{"formula": "In₂GeSe", "sg": "I4̄2d, No. 122", "case": "start: r²SCAN", "xc": "GW (G0W0@r2SCAN)", "computed electronic band gap [eV]": 0.40}
{"formula": "KGa(SO₄)₂", "sg": "C2/m, No. 12", "xc": "HSE06 hybrid DFT", "computed electronic band gap [eV]": 6.77}
{"formula": "Cs₂SnAs₂Se₆", "sg": "P3̄, No. 147", "xc": "HSE06 hybrid DFT", "computed electronic band gap [eV]": 0.98}
{"formula": "Pr₂Te₄O₁₁", "sg": "C2/c, No. 15", "xc": "HSE06 hybrid DFT", "remark": "4f levels left out", "computed electronic band gap [eV]": 4.76}
{"formula": "Cu3Hg2Ga3Te8", "sg": "P-4", "xc": "r2SCAN+rVV10", "computed electronic band gap [eV]": 0.35}
{"formula": "CsThSe₂", "sg": "P6₃/mmc, No. 194", "xc": "r2SCAN+rVV10", "computed electronic band gap [eV]": 0.00}
{"formula": "TaVO₄", "sg": "I4₁md, No. 109", "xc": "HSE06 hybrid DFT", "computed electronic band gap [eV]": 2.77}
{"formula": "Heusler Ru₂TiSn", "xc": "HSE06 hybrid DFT", "computed electronic band gap [eV]": 0.67}